{"compound": "perovskite cell of 8 BaTiO3 units with co-substitution of 1 Ba by Sr and 1 Ti by Hf", "system": "single quasirandom supercell, lattice fixed at its zero-stress parameters, R3m phase, a ≤ b ≤ c in pseudocubic notation, single-domain state at 0 K", "method": "DFT-LDA", "remark": "the same calculation in r2SCAN+rVV10 missed its lab check; seems to include a switch that may be irreversible; the cell is polar, so this may be a frozen ferroelectric's response", "ΔD/(ε_0 ΔE) along c between E = ±1 MV/cm": 234, "induced polarization at 1 MV/cm in the stiffer direction along the c axis [μC/cm²]": 4.52, "stored energy density at 1 MV/cm along c (stiffer field polarity) [J/cm³]": 2.14, "induced dipole moment per unit volume at 1 MV/cm along +c or −c, whichever is dielectrically softer [μC/cm²]": 36.66, "electrostatic energy density stored under a field of 1 MV/cm applied in the softer sense of the c axis [J/cm³]": 6.39}
{"compound": "cubic cobalt (Co)", "space_group": "Fm-3m, cubic", "system": "S at an interstitial site, FM state, most stable position, S 6-fold coordinated to Co", "method": "RPBE", "remark": "rough, from a coarse k-mesh", "defect relaxation volume [Å³]": 15.3}
{"compound": "tetragonal niobium trialuminide (NbAl3)", "space_group": "I4/mmm, tetragonal", "system": "In incorporated on the Nb sublattice", "method": "optB86b-vdW on r²SCAN geometries", "remark": "not checked against measurements", "In impurity formation energy, referenced to bulk In and bulk Nb [eV]": 4.00}
{"compound": "Ge dangling bond back-bonded to three Ge atoms, plus added OH, near the SiO2/Ge(001) interface", "system": "distance from interface 2 into the Ge: 1.0 Å", "method": "HSE06 hybrid DFT", "remark": "one site in one model; shallow levels aren't counted; a lower structure may be missing; its depth differs with its charge", "charge state of lowest formation energy over the whole Ge band gap [e]": 0.00}
{"compound": "bare MgO(100)", "system": "B atom (in B2H6; bonded to 3 H, and to O and 2 Mg of the surface) of reacted B2H6 (rearranged), coverage 0.71 per nm²", "method": "PBEsol ΔSCF on r²SCAN+rVV10 geometries", "remark": "its lab check passed, but had no case like this; other products may be lower", "B 1s BE (vs. E_vac of the adsorbate-free surface, one-point calibration to experiment) [eV]": 195.11}
{"compound": "monolayer boron phosphide on a polar monolayer of CuInP2Se6", "system": "2×2 on 1×1 cells, the polar layer strained to fit, as the polar layer's dipole switches from away from boron phosphide to toward it", "method": "optB86b-vdW", "remark": "not checked against measurements", "Δ[φ(vacuum above) − φ(vacuum below)] [V]": 0.623, "change in the valence band offset (boron phosphide's edge minus the polar layer's) [eV]": -0.264, "change in the conduction band offset (boron phosphide's edge minus the polar layer's) [eV]": -0.407, "change in the mean electrostatic potential at boron phosphide's atoms relative to the polar layer's [V]": 0.298}
{"compound": "aqueous conversion of [Bi(C2H8N2)2(H2O)4]³⁺ (dodecahedral, singlet, ligand bound by 4 amine N) to [Bi(C2H8N2)2(H2O)2]³⁺ (octahedral, singlet, ligand bound by 4 amine N)", "system": "balanced by liquid water; ligand, in any protonation state: ethylenediamine", "method": "ωB97M-V/SMD//B3LYP-D4 with 12 explicit outer waters and a learned potential's vibrations", "remark": "not checked against measurements; unsure by about 10 kJ/mol", "standard free energy change ΔG° at 25 °C [kJ/mol]": 10.0}
{"compound": "β-Si3N4(0001) with NH2 at 6.0 × 10¹⁴ cm⁻² and NH at 6.0 × 10¹⁴ cm⁻²", "system": "reaction Si-N-H* + AlMe3 → Si-N-AlMe2* + CH4 (next cycle's ligand exchange; following N-H* + SiCl4 → N-SiCl3* + HCl and then N-SiCl3* + NH3 → N-SiCl2(NH2)* + HCl and then N-SiCl2(NH2)* + NH3 → N-SiCl(NH2)2* + HCl and then N-SiCl(NH2)2* + NH3 → N-Si(NH2)3* + HCl; the grafted Si is bonded to one NH of the surface), lateral cell size 1.50 nm²", "method": "HSE06-D3(BJ)//r²SCAN+rVV10", "slab ε_LUMO referenced to the vacuum level (after the step, any evolved gas removed) [eV]": -0.99}